Simulation summary

| Formula | System | Theory | d_min(Mg–O), q = -1 [Å] | Displacement of Mg from the lattice site in charge state -1 [Å] | d_min(Mg–O), q = -2 [Å] | Displacement of Mg from the lattice site in charge state -2 [Å] |
|---|---|---|---|---|---|---|
| argutite (germanium oxide) | Mg_Ge center | r²SCAN | 1.93 | 0.06 | 1.97 | 0.00 |